Calculated properties

Calculations on As on Hf's site in monoclinic HfO2 in P21/c (net spin 1 μB at charge 0 and 0 μB at charge -1) with r²SCAN (remark: one charge is never the lowest (negative U); such values missed their lab check) yield an E_rel (q = 0, from the q = -1 geometry) of 0.86 eV, a S (q = 0, from the q = -1 geometry) of 19, a 1D effective phonon energy ħΩ, charge 0, 0/-1 CCD of 36 meV, an E_rel (q = -1, from the q = 0 geometry) of 1.06 eV, a S (q = -1, from the q = 0 geometry) of 24 and a 1D effective phonon energy ħΩ, charge -1, 0/-1 CCD of 38 meV. Calculations on an interstitial Ru atom in hexagonal GaN (net spin 1 μB at charge +1 and 0 μB at charge 0, in a metastable form at charge +1) with HISS (remark: one charge is never the lowest (negative U); the spin is unsure; such values missed their lab check) yield an E_rel (q = +1, from the q = 0 geometry) of 0.55 eV, a S (q = +1, from the q = 0 geometry) of 11, a 1D effective phonon energy ħΩ, charge +1, +1/0 CCD of 45 meV, an E_rel (q = 0, from the q = +1 geometry) of 0.57 eV, a S (q = 0, from the q = +1 geometry) of 11 and a 1D effective phonon energy ħΩ, charge 0, +1/0 CCD of 47 meV. Calculations on a pair made of an interstitial Fe atom and an interstitial H atom in diamond cubic Si in Fd3̄m (net spin 2 μB at charge +1 and 3 μB at charge 0, in a metastable form at charge +1) with DD-r2SCAN (remark: such values missed their lab check) yield an E_rel (q = +1, from the q = 0 geometry) of 0.08 eV, a S (q = +1, from the q = 0 geometry) of 3.4, a 1D effective phonon energy ħΩ, charge +1, +1/0 CCD of 23 meV, an E_rel (q = 0, from the q = +1 geometry) of 0.08 eV, a S (q = 0, from the q = +1 geometry) of 3.5 and a 1D effective phonon energy ħΩ, charge 0, +1/0 CCD of 24 meV. With r²SCAN, we obtain for an interstitial Ru atom in α-Al₂O₃ (net spin 2 μB at charge 0 and 1 μB at charge -1) (remark: the spin is unsure; a lower electronic state was found; one charge is never the lowest (negative U); from an extrapolated curve; such values missed their lab check) an E_rel (q = -1, from the q = 0 geometry) of 3.27 eV. With HISS, we obtain for a native N interstitial in beta-Si₃N₄ (net spin 1 μB at charge 0 and 0 μB at charge -1, in a metastable form at charge -1) (remark: such values missed their lab check) an E_rel (q = 0, from the q = -1 geometry) of 1.07 eV, a S (q = 0, from the q = -1 geometry) of 12, a 1D effective phonon energy ħΩ, charge 0, 0/-1 CCD of 85 meV, an E_rel (q = -1, from the q = 0 geometry) of 1.04 eV, a S (q = -1, from the q = 0 geometry) of 12 and a 1D effective phonon energy ħΩ, charge -1, 0/-1 CCD of 81 meV. Calculations on an interstitial Fe atom in α-quartz SiO₂ (net spin 4 μB at charge +2 and 3 μB at charge +1) with r²SCAN (remark: such values missed their lab check) yield an E_rel (q = +2, from the q = +1 geometry) of 0.99 eV and an E_rel (q = +1, from the q = +2 geometry) of 1.23 eV. With HSE06, we obtain for an interstitial Fe atom in 4H-SiC (net spin 3 μB at charge +1 and 2 μB at charge 0, in a metastable form at charge 0) (remark: such values missed their lab check) an E_rel (q = +1, from the q = 0 geometry) of 0.43 eV, a S (q = +1, from the q = 0 geometry) of 8.0, a 1D effective phonon energy ħΩ, charge +1, +1/0 CCD of 47 meV, an E_rel (q = 0, from the q = +1 geometry) of 0.35 eV, a S (q = 0, from the q = +1 geometry) of 6.8 and a 1D effective phonon energy ħΩ, charge 0, +1/0 CCD of 43 meV. Calculations on Tc at the Si position in zinc-blende Si₀.₅Ge₀.₅ in F4̄3m (an ordered alloy, net spin 2 μB at charge +1 and 1 μB at charge 0) with r²SCAN (remark: one charge would lose its carrier to a band; such values missed their lab check) yield an E_rel (q = +1, from the q = 0 geometry) of 0.05 eV, a S (q = +1, from the q = 0 geometry) of 2.3, a 1D effective phonon energy ħΩ, charge +1, +1/0 CCD of 23 meV, an E_rel (q = 0, from the q = +1 geometry) of 0.06 eV, a S (q = 0, from the q = +1 geometry) of 2.3 and a 1D effective phonon energy ħΩ, charge 0, +1/0 CCD of 25 meV.